DFT results

According to LAK ΔSCF on r2SCAN geometries, a W atom (bonded to 10 W at 2.64 to 3.15 Å and 1 Hf at 3.18 Å; 3.8 Å from the defect's centre; in the electrode's outer plane) at C on O's site (1.4 Å outside the electrode's outer plane) in a stack of monoclinic-phase HfO2(010) between two W(110) electrodes (remark: atoms' shifts narrowly missed their lab check; one small model of the interface; atoms move off their sites) has a change in the same atom's W 4f binding energy on introducing the defect of -0.51 eV.

At the HSE06 ΔSCF on r2SCAN geometries level, the Zr–W complex (ZrHf–WHf) in baddeleyite-type hafnium oxide (charge +2, atom: W with 7 O at 1.87 to 2.19 Å, part of the defect) (remark: such values missed their lab check, which had only other elements) shows a W 4f BE shift referenced to the tungsten-on-hafnium defect with charge +2 of -0.02 eV.

At the PBEsol ΔSCF on r2SCAN geometries level, the vacancy–Nb complex (VS–NbW) in 2H-tungsten disulfide (2H polytype, at the measured lattice, charge -1, atom: W with 5 S at 2.37 to 2.40 Å and 1 Nb at 3.05 Å, 2.4 Å from the defect) (remark: such values missed their lab check, which had only other elements) shows a ΔBE(W 4f) vs. defect-free bulk of -0.66 eV.

At the LAK ΔSCF on r2SCAN geometries level, a W atom (bonded to 1 N at 1.90 Å and 9 W at 2.66 to 3.40 Å; bonded to the added N; in the electrode's outer plane that the polarization points away from) at N on O's site (1.8 Å into the orthorhombic Hf0.5Zr0.5O2 from the electrode's outer plane that the polarization points away from) in a stack of orthorhombic Hf0.5Zr0.5O2 film between (001)-oriented tungsten electrodes (remark: atoms' shifts narrowly missed their lab check; one small model of the interface) shows a change in the same atom's W 4f binding energy on introducing the defect of 0.18 eV.

According to r2SCAN ΔSCF, the W–Sr complex (WHf–SrHf) in ordered Hf0.5Zr0.5O2 (Pc, no. 7) (polar orthorhombic phase, Hf and Zr in alternate (001) planes, charge 0, atom: W with 7 O at 1.79 to 2.24 Å, part of the defect) (remark: such values missed their lab check, which had only other elements) has a W 4f BE shift referenced to the tungsten-on-hafnium defect with charge +2 of -0.33 eV, an initial-state contribution to the W 4f core-level shift relative to substitutional W on the Hf site in charge state +2 of -0.38 eV and a final-state screening term in ΔEB(W 4f) relative to W_Hf(q = +2) of 0.05 eV.